{"formula": "hydroxylated monoclinic HfO2(-111) surface (2.3 terminal OH/nm², 2.3 bridging OH/nm²)", "case": "surface Hf atom (bonded to 7 O; 1.8 Å below the adsorbate-free surface's top heavy atom) beside intact adsorbed TaF5, adsorbed at an areal density of 0.76/nm²", "xc": "PBEsol ΔSCF on r2SCAN+rVV10 geometries", "remark": "its lab check passed, but had no case like this; partly dissociated, with a bond stretched by over 18%; a bond of the surface opens; less sure for a transition metal in a compound", "core-level Hf 4f7/2 binding-energy shift (relative to the substrate's own line) [eV]": -0.01}
{"formula": "the gas-phase silylation MoOF4 + SiH2Cl2 → MoO(SiHCl2)F3 + HF", "xc": "PBE0-D3(BJ)//ωB97X-D3(BJ) (ωB97X-V for some structures)", "remark": "not checked against measurements", "activation enthalpy at 298 K (from separated reactants, singlet path) [kJ/mol]": 179.8}
{"formula": "O_i defect in amorphous In-Ga oxide, cation ratio In:Ga = 1:5", "case": "charge 0, as a peroxide ion, with O bonded to Ga at 1.87 Å, Ga at 2.12 Å, and O bonded to Ga at 1.89 Å", "xc": "r2SCAN meta-GGA", "remark": "a learned potential made the glass", "O-O bond length [Å]": 1.459, "highest harmonic wavenumber of the defect's atoms, with the host held [cm-1]": 934, "mean Bader charge of that O [e]": -0.71}
{"formula": "a-In–Ga–Zn–O with cation ratio In:Ga:Zn = 1:3:2", "case": "O atom (bonded to 3 Ga; 3.02 Å from the defect) at interstitial H (charge -1; as a hydroxyl; nearest metals Zn at 2.7 Å, Ga at 2.7 Å, Ga at 2.9 Å, In at 2.9 Å and Ga at 3.2 Å)", "xc": "HSE06 on r2SCAN geometries", "remark": "such values missed their lab check; a learned potential made the glass; metals trap two of the electrons, and in HSE06 such forms are almost never as stable as charge +1", "quadrupole coupling C_Q of ¹⁷O [MHz]": 5.99}
{"formula": "the reaction CHCCCHCHO* → CHCCCHCO* + H* on Rh(100)", "xc": "RPBE//rev-vdW-DF2", "remark": "not checked against measurements", "reaction energy (each species adsorbed separately) [eV]": -0.27}
{"formula": "Cl-adsorbed Ru(10-10) (θ = 6.5 Cl/nm², initially adsorbate-free surface)", "case": "removal of one surface atom as RuCl3(g), A = 0.92 nm² per surface cell", "xc": "RPBE//r2SCAN+rVV10", "remark": "not checked against measurements; an upper bound; r2SCAN+rVV10's magnetism here may be an artefact", "removal energy (at the easiest site found, with any ligands taken from the surface) [eV]": 5.74}
{"formula": "alpha-Al2O3", "sg": "R-3c", "case": "Tc_Al center, q = +1, S = 3/2, approximately C3 symmetry", "xc": "r2SCAN on HSE06 geometries", "net spin on all the Al atoms [electrons]": 0.05, "net spin on all the O atoms [electrons]": 0.62, "net spin on all the Tc atoms [electrons]": 2.33}
{"formula": "vapor-phase conversion of AlH(CH3)2 and TiCl4 into AlH(CH3)Cl and Ti(CH3)Cl3 by exchange of ligands", "xc": "r2SCAN-D4//ωB97X-D3(BJ)", "remark": "not checked against measurements; DFT didn't confirm the whole path; the saddle lies below the separated products; a lower saddle may exist; part of the path wasn't followed, so the barrier may be higher", "transition-state enthalpy at 298 K (relative to the separated reactants, singlet path) [kJ/mol]": -8.0}
{"formula": "RuSi", "sg": "Pm-3m", "case": "randomly placed F atoms on Ru sites, 6.1 per 100 lattice sites, or 12% of the Ru sites, atoms at rest, averaged over directions", "xc": "PBEsol + Kubo-Greenwood", "remark": "many defects may have changed form on relaxing", "residual resistivity [μΩ cm]": 85.4, "residual resistivity per defect concentration [μΩ cm per % of sites]": 14}
{"formula": "bare monoclinic ZrO2(-111)", "case": "reaction Zr* + 4 CH3COOH(g) → Zr vacancy holding 4 H + Zr(CH3COO)4(g) at a top Zr atom (originally bonded to 6 O), 1.33 nm² cell", "xc": "RPBE//r2SCAN+rVV10", "remark": "r2SCAN+rVV10 missed its lab check on which materials etch", "overall reaction energy per atom removed [eV]": -1.24}
{"formula": "bare buckled-dimer Si(100)-p(2×2) surface", "case": "band of the C-C stretch of CH bonded to two C and Hf (mixed with the bend of CH bonded to two C and Hf; the higher in wavenumber of 2 such; 2 modes per cell) at the reacting site after the step HfCp(NMe2)3 → Hf(C5H5)(NMe2)2* + NMe2*, A_cell = 1.2 nm²", "xc": "rev-vdW-DF2", "remark": "not checked against measurements; the product may have lower forms", "infrared intensity (per cell, field normal to the surface) [km/mol]": 1.1}
{"formula": "HfSiO4", "sg": "I4_1/amd", "case": "Bi_Hf center, net charge -1 e", "xc": "r2SCAN meta-GGA", "remark": "such values missed their lab check; the frozen core may make Si's shifts 10 to 20% too large", "initial-state Si 2p binding-energy shift from the perfect crystal (mean over 2 atoms 3.0 Å from the defect's centre) [eV]": -0.47, "initial-state Si 2p binding-energy shift from the perfect crystal (one atom 3.7 Å from the defect's centre) [eV]": -0.43}
{"formula": "N2O adsorbed on Mo(110) precovered with 1.1 PhMe per nm²", "case": "lateral cell area: 1.75 nm²", "xc": "RPBE//rev-vdW-DF2", "remark": "the same calculation in rev-vdW-DF2 missed its lab check on clean surfaces; an adsorbed state may be short-lived; it may split as it lands", "adsorption energy (negative if bound) [eV]": -1.52}
{"formula": "a-SnO2:H_i", "case": "Fermi energy at E_C, chemical potential set by ½H2", "xc": "HSE06 (relaxed in HSE06)", "remark": "a learned potential made the glass; not checked against measurements", "standard deviation over samples of the formation energy at the most stable site (charge +1) [eV]": 0.12, "standard deviation over samples of the formation energy at the most stable site (charge -1, counting only the hydride at -1) [eV]": 0.24}
{"formula": "amorphous phase of GeO2", "case": "reaction Ge-O + CH3OH → Ge-OCH3 + H-O of one molecule with one Ge-O bond, for cleavage of one 1.75 Å bond selected for a low transition-state energy, where the attacked Ge has 4 O neighbors and the departing O has 2 Ge neighbors, with an Ge–O–Ge angle of 113°", "xc": "r2SCAN on r2SCAN+rVV10 geometries", "remark": "not checked against measurements; a learned potential made the glass", "energy of the molecule beside the bond before it reacts (relative to the free gas and the empty glass) [eV]": -0.48}
{"formula": "ScSi", "sg": "Cmcm", "case": "chemical (antisite) disorder, long-range order parameter S = 0.75, with 1 fully ordered and 0 fully disordered", "xc": "DFT (PBEsol)", "remark": "the lattice partly rebuilt itself on relaxing; a cell changed shape, which a film might not allow; not fully relaxed", "shortest distance from Sc to the nearest Sc [Å]": 2.76, "shortest distance from Sc to the nearest Si [Å]": 2.46, "shortest distance from Si to the nearest Si [Å]": 2.26}
{"formula": "β-Ga2O3", "case": "Mo_Ga center, Ga site, CN = 6 (O), d_avg = 2.00 Å, M = 0 μB (q = +3), 1 μB (q = +2), metastable at q = +3", "xc": "r2SCAN meta-GGA", "remark": "this method missed its lab check", "transition level above valence band (+3/+2) [eV]": 0.51, "transition level below conduction band (+3/+2) [eV]": 2.51}
{"formula": "interstitial F in amorphous In-Ga-Zn oxide (In:Ga:Zn = 10:1:1)", "case": "mean over sites", "xc": "HSE06 (relaxed in HSE06)", "remark": "a learned potential made the glass; not checked against measurements; a lower hop is often missed; one hop doesn't show how mobile it is; the sites that gave a value needn't be typical", "lowest single-hop barrier (charge -1, F moves to another place) [eV]": 1.16}
{"formula": "amorphous In-Zn oxide (In:Zn = 2:1)", "case": "O atom (bonded to 2 In and 1 Zn; to 2 In and 2 Zn without the defect; 2.88 Å from the defect) at an O vacancy (charge +2; the missing O was bonded to 3 In; nearest metals In at 2.0 Å, In at 2.3 Å, Zn at 3.3 Å, In at 3.3 Å and In at 3.6 Å)", "xc": "r2SCAN meta-GGA", "remark": "such values missed their lab check; a learned potential made the glass; the structure isn't a minimum in HSE06; includes a lasting rearrangement of the glass", "quadrupole coupling C_Q of ¹⁷O [MHz]": 4.77, "field-gradient asymmetry η": 0.15}
{"formula": "gas-phase reaction YCl3(py) → YCl3 + pyridine", "case": "py: pyridine", "xc": "a collision-limit estimate on ωB97M-V//PBE0-D3(BJ)", "remark": "not checked against measurements", "log10 of an upper bound on the high-pressure rate constant in s⁻¹ (200 °C)": 0.7}
{"formula": "(-111) surface of monoclinic ZrO2, hydroxylated with 4.5 bridging OH per nm²", "case": "reaction O-Zr(NEt2)3* + H2O → O-Zr(NEt2)2(OH)* + HNEt2 (co-reactant's ligand exchange; following O-H* + Zr(NEt2)4 → O-Zr(NEt2)3* + HNEt2; the grafted Zr is bonded to two O of the surface), lateral cell size 1.33 nm²", "xc": "HSE06-D3(BJ)//r2SCAN+rVV10", "remark": "r2SCAN+rVV10 missed its lab check on barriers; the barrier may be largely the molecule's release from another site", "activation barrier (from the adsorbed state) [eV]": 1.36, "transition-state energy (relative to the separated reactants) [eV]": 0.16}
{"formula": "w-AlN", "case": "K_Al center, charge +1, spin 3/2, about C3v symmetry, nucleus: N with 3 Al at 1.82 to 1.83 Å and 1 K at 2.39 Å, 3.78 Å from the atom with the most spin", "xc": "PBEsol on HSE06 geometries", "remark": "a state with opposed spins is lower; the ground state is unsure", "isotropic ¹⁴N hyperfine coupling a [MHz]": 1.50, "axial ¹⁴N hyperfine coupling b (A∥ = a + 2b) [MHz]": 3.59, "quadrupole coupling eQVzz/h of ¹⁴N [MHz]": 1.03, "net spin on the atom (in its Voronoi cell) [electrons]": 0.225}
{"formula": "Cu", "sg": "Fm-3m", "case": "Y diffusing by the vacancy mechanism, substituting for Cu, as a complex with a vacant Cu site", "xc": "optB86b-vdW on r2SCAN geometries", "remark": "not checked against measurements", "migration barrier (in all three dimensions) [eV]": 0.77, "solute-vacancy binding energy (positive if they attract) [eV]": 0.65}
{"formula": "gas-phase reaction Hf(MeCp)2(CH3)2 + SiH(NH2)3 → HfH(MeCp)2(CH3) + Si(CH3)(NH2)3", "case": "second reactant: a molecular model of a hydride on nitride; surface modeled: silicon nitride", "xc": "ωB97X-D3(BJ)", "reaction entropy at 298 K and 1 bar [J/(mol K)]": 15.2, "zero-point contribution to the reaction enthalpy [kJ/mol]": -2.2}